First-principles data

| crystal | space group | system | functional | remark | surface energy σ [J m⁻²] |
|---|---|---|---|---|---|
| ScAlCO(101̄0) surface | P6₃mc, no. 186 | same orientation, cut at a different position | r2SCAN | may be polar | 2.95 |